First-principles data

Ga8S3Se5 (P3m1, no. 156) | rVV10 | average volume per atom: 24.4 Å3/atom
GeY (P63/mmc, no. 194), starting from the NiAs-type structure | optB88-vdW | average volume per atom: 26.0 Å3/atom
Pb4SSeTe2 (P4mm, no. 99) | RPA@r2SCAN | total-energy difference E − E(ordered P4/mmm): -25.18 meV per atom
Au2In (C2/m) | DFT-PBEsol | formation energy from the elements: -0.12 eV atom⁻¹
ThSi2-type YSi2 (I41/amd) | DFT-HSE06 | N(E) within ~0.4 eV of EF: 0.355 states/eV per atom
C12H16CdN2O8 (C2/m, no. 12), pressurized to 6 GPa | r2SCAN+D3(BJ)-ATM | computed energy band gap: 3.12 eV
Cu7Ni (I4/mmm, no. 139) | MACE-MPA-0 (machine-learned potential) | formation energy from the elements: 0.00 eV atom⁻¹
S7SeSn2Zr2 (P3m1, no. 156) | HSE03 | computed energy band gap: 1.01 eV
Co5Ru (P-62m, no. 189) | DFT-r2SCAN | net magnetic moment μ: 1.69 μB/atom
AsBe2N3 (Cmc21, no. 36) | PET-OMat-S (machine-learned potential) | modulus of rigidity (Hill average): 150.2 GPa | modulus of elasticity (Hill average): 354.9 GPa | Poisson's ratio (Hill): 0.182 | polycrystalline P-wave velocity: 9.543 km s⁻¹ | polycrystalline transverse sound velocity: 5.952 km s⁻¹ | Debye temperature ΘD from the average sound velocity: 945.3 K
AlGaInSb3 (Cm, no. 8), +3% uniaxial strain parallel to [001] | DFT-HSE06 | lattice parameter along the a axis: 14.70 angstrom | unit cell dimension b: 4.401 angstrom | c: 6.475 angstrom | ρ_calc: 5.095 g/cc | average nearest-neighbor distance: 2.699 angstrom | shortest Sb–neighbor distance in the first coordination shell: 2.668 angstrom
Co2Fe2Pd (C2/m, no. 12) | PET-OMat-S (machine-learned potential) | modulus of rigidity (Hill average): 62.84 GPa | modulus of elasticity (Hill average): 168.4 GPa | Poisson's ratio (Hill): 0.340 | polycrystalline P-wave velocity: 5.345 km s⁻¹ | polycrystalline transverse sound velocity: 2.633 km s⁻¹ | Debye temperature ΘD from the average sound velocity: 381.2 K
Cu3Na3S6Sb2Se2 (P1, no. 1) | MACE-MPA-0 (machine-learned potential) | lowest optical-branch frequency at the BZ center (negative for an imaginary mode): 40.86 cm^-1
Ca2Sn4Se3S3 (P2/m) | DFT (LDA) (remark: doubtful: the gap is so narrow that the bands may be inverted) | hole effective mass (harmonic mean over directions): 0.146 m0
Cr3MgSe8V (R3m, no. 160) | DFT-r2SCAN | formation energy from the elements: -0.88 eV atom⁻¹
Cu6IrNi (P4/mmm, no. 123) | DFT-PBEsol | formation energy from the elements: 0.08 eV atom⁻¹